AsHgP in R3m
functional: DFT (PBEsol)
arithmetic mean of the Voigt and Reuss shear moduli: 12.19 GPa
VRH Young's modulus: 31.49 GPa
elastic constant C11: 91.31 GPa
elastic constant C12: 22.95 GPa
elastic constant C13: 14.95 GPa
elastic constant C33: 16.43 GPa

Al3As7GaIn3 in R3m
functional: PET-OMAD-S+D3(BJ) (machine-learned potential)
arithmetic mean of the Voigt and Reuss shear moduli: 29.45 GPa
VRH Young's modulus: 76.73 GPa
elastic constant C11: 109.9 GPa
elastic constant C12: 44.37 GPa
elastic constant C13: 37.73 GPa
elastic constant C33: 123.5 GPa

CoCu6 in R-3m
functional: EAM (force field)
arithmetic mean of the Voigt and Reuss shear moduli: 51.36 GPa
VRH Young's modulus: 136.8 GPa
elastic constant C11: 229.8 GPa
elastic constant C12: 102.2 GPa
elastic constant C13: 80.81 GPa
elastic constant C33: 237.8 GPa

CrIr in P4/mmm, lattice fixed to that of VIr
functional: r2SCAN meta-GGA
remark: doubtful
arithmetic mean of the Voigt and Reuss shear moduli: 133.8 GPa
VRH Young's modulus: 330.1 GPa
elastic constant C11: 424.1 GPa
Poisson's ratio (Hill): 0.234
polycrystalline P-wave velocity: 5.102 km s⁻¹
transverse sound velocity vt of the polycrystalline aggregate: 3.007 km s⁻¹